DFT results

Compound & Space group & Case & Theory & Valence band maximum below the vacuum level [eV] \\
\hline
Ga₂NAs (11-20) surface & R3m, No. 160 & 7.1 Å thick film & DFT (PBEsol) & 4.92 \\